First-principles data

1. (211) LiTaNb2N4 surface (space group Pmma): r²SCAN work function 4.09 eV
2. Tl8PbSnTe6 (space group I4/m): r2SCAN+rVV10 density 8.84 g/cm³, energy above competing phases 0 meV/atom, cohesive energy 2.89 eV/atom